formula, space group, system, method, remark, result
Ti substituting for Si at the coincidence interface of Si-terminated CoSi2(111) with β-Si3N4(0001), -, "substituting on the most open Si site, one solute atom per 0.49 nm², matched at 4:1 surface cells, rotated by 0°, Si3N4 strained by -1.2% and -1.2%", r2SCAN, "not checked against measurements; an idealized interface, with no sites tried inside the Si3N4", segregation energy from a substitutional site in bulk CoSi2 (negative if bound) 0.04 eV
Cl_O in a-InGaZnO₄, -, "at an O site originally bonded to In at 2.06 Å, Zn at 2.16 Å, In at 2.21 Å, In at 2.24 Å, Fermi level at the conduction band minimum, against ½Cl2 and ½O2", DD-PBE0, a learned potential made the glass; not checked against measurements; one site in one model; includes a lasting rearrangement of the glass, formation energy (charge +1) 2.22 eV
amorphous Ga-Zn oxide (Ga:Zn = 5:1), -, "O atom (neighbours Ga at 1.86 Å (which has 5 O), Ga at 1.89 Å (5 O), Zn at 1.98 Å (5 O); 3.01 Å from the defect) at interstitial H (charge -1; as H on metal; nearest metals Ga at 1.6 Å, Ga at 2.4 Å, Ga at 2.9 Å, Ga at 3.0 Å and Zn at 3.1 Å)", LAK ΔSCF on r2SCAN geometries, "not checked against measurements; a learned potential made the glass; usually not the lowest form at this charge; without the cell's charged background, about 0.2 eV higher per unit of positive charge", core-level O 1s binding-energy shift (relative to its element's mean in the defect-free film) -0.62 eV
amorphous oxide with a metal composition of In:Ga:Zn = 2:1:1, -, "Zn atom (bonded to 4 O; 3.90 Å from the defect) at an O vacancy holding two H (charge +2; as one H on metal and a hydroxyl; the missing O was bonded to 1 In, 1 Ga and 2 Zn; nearest metals In at 1.8 Å, Zn at 2.0 Å, Zn at 2.2 Å, Ga at 2.4 Å and Zn at 3.6 Å)", r2SCAN, "such values missed their lab check; a learned potential made the glass; the sign means little, as η is near 1", quadrupole coupling C_Q of ⁶⁷Zn -21.3 MHz; field-gradient asymmetry η 0.95
β-gallium oxide, #12, "Li_Ga defect, Ga site, CN = 4 (O), d_avg = 1.84 Å, M = 2 μB (q = 0), 1 μB (q = -1)", DD-r2SCAN, such values missed their lab check, vertical emission energy if radiative (electron capture at charge 0) 1.97 eV; vertical photoionization energy (electron release from charge -1) 4.68 eV
the gas-phase dissociative electron attachment e⁻ + Sc(SH)3 → Sc(SH)2⁻ + SH, -, -, PBE0-D3(BJ)//ωB97X-D3(BJ), not checked against measurements, thermochemical threshold energy at 0 K 2.62 eV
gas-phase reaction InMe2(dmp) + NH3 → InMe(NH2)(dmp) + CH4, -, dmp: 3-dimethylaminopropyl, r2SCAN-D4//PBE0-D3(BJ), not checked against measurements; the barrier from the reactants' complex may be much higher, "activation enthalpy at 298 K (one step, from separated reactants) 78.5 kJ/mol"
scission of SiH₃* into SiH₂* and H* on the (100) face of the δ phase of Ni₂Si terminated by Ni (axes b < a < c), -, -, RPBE//rev-vdW-DF2, -, activation barrier from the adsorbed reactant 0.37 eV
the gas-phase reaction CH3C(O)NCH2 → CH2CO + CH2NH, -, -, optB88-vdW//PBE0-D3(BJ), not checked against measurements, reaction enthalpy at 298 K 113.2 kJ/mol
Ru, P63/mmc, Ni on Ru's site, r2SCAN, -, Bader charge of Ni 0.02 e; magnetic moment of Ni 0.0 μB; relaxation volume -2.4 Å³; shortest Ni-Ru distance 2.63 Å
decomposition of the BO adsorbate to B and O adatoms on aluminum-terminated Al₃Ti(110), -, -, harmonic transition-state theory on r2SCAN+rVV10//rev-vdW-DF2, the same calculation in rev-vdW-DF2 missed its lab check on barriers, log10 of the forward rate constant in s⁻¹ (200 °C) -1.9; log10 of the forward rate constant in s⁻¹ (300 °C) 0.7; log10 of the forward rate constant in s⁻¹ (400 °C) 2.5
amorphous oxide with a metal composition of In:Ga:Zn = 1:2:1, -, "Zn atom (neighbours O at 1.87, 1.92, 2.08 and 2.44 Å; nearest metal Ga at 3.10 Å; 2.49 Å from the defect) at an O vacancy (charge +2; the missing O was bonded to 1 In, 2 Ga and 1 Zn; nearest metals Ga at 2.4 Å, Zn at 2.5 Å, In at 2.5 Å, Ga at 2.8 Å and Ga at 3.6 Å)", HSE06 ΔSCF on r2SCAN geometries, "not checked against measurements; a learned potential made the glass; without the cell's charged background, about 0.2 eV higher per unit of positive charge", core-level Zn 2p binding-energy shift (relative to its element's mean in the defect-free film) 0.76 eV